DFT results

hydroxylated monoclinic HfO2(001), with 7.6 bridging OH per nm², then modified (OH replaced by Cl: 5.7 per nm²), recoil ejection of HfCl from the surface, kick along the outward normal to the group HfCl as a whole with ligands that it shared with its neighbours, which has 4 Hf-O, 1 Hf-Cl and 1 Cl-Hf bonds to the surface and whose Hf lies 2.52 Å below the highest atom, 1.06 nm² cell at 0 K / r²SCAN / mean Bader charge of the Cl bonded to it (before the kick): -0.68 e / mean Bader charge of the Hf bonded to it (before the kick): 2.62 e / mean Bader charge of the O bonded to it (before the kick): -1.29 e